compound; symmetry; system; functional; max. atomic spin moment ms [μB]
MnSr2Ge2OS6; P-421m; FM ordering; r2SCAN+rVV10; 4.322
ytterbium ruthenium oxide (YbRuO3); Pnma; -; HSE06; 0.974